| Compound | Space group | Functional | Result |
|---|---|---|---|
| InSeBr | No. 31 | r2SCAN+rVV10, averaged at 300 K | mean hole mass 1.77 mₑ |
| LaAg2In2 | No. 139 | DFT (r2SCAN) | density 7.94 g/cm³; energy above competing phases 36 meV/atom; cohesive energy 3.27 eV/atom; states at Fermi level 0.53 per eV per atom |